[r2SCAN meta-GGA] Al on the Hf sublattice at the (011) twin boundary of monoclinic HfO₂, charge state -1, one solute atom per 1.13 nm² (remark: not checked against measurements; no finite-size charge correction; the two grains differ in potential): segregation energy from a substitutional site in bulk HfO2 (negative if bound) (most stable site) = -1.46 eV